{"compound": "clean GaN(11-20)", "system": "neutral Sc atom on Ga's site, 1.14 nm² cell", "method": "r2SCAN+rVV10", "remark": "this method missed its lab check", "ΔE(5→1) for segregation between atomic layers (negative if favourable) [eV]": -0.69, "segregation energy from the fifth to the second atomic layer (negative if favourable) [eV]": -0.11, "total-energy difference E_3 − E_5 for segregation from the fifth to the third atomic layer [eV]": -0.03, "segregation energy from the fifth atomic layer to the fourth atomic layer (negative if favourable) [eV]": 0.03}
{"compound": "clean (112̄0) face of GaN", "system": "neutral B atom on Ga's site, surface cell area 1.14 nm²", "method": "rev-vdW-DF2//r2SCAN+rVV10", "remark": "r2SCAN+rVV10 missed its lab check", "ΔE(5→1) for segregation between atomic layers (negative if favourable) [eV]": -1.86, "segregation energy from the fifth to the second atomic layer (negative if favourable) [eV]": -0.36, "total-energy difference E_3 − E_5 for segregation from the fifth to the third atomic layer [eV]": 0.00, "segregation energy from the fifth atomic layer to the fourth atomic layer (negative if favourable) [eV]": -0.08}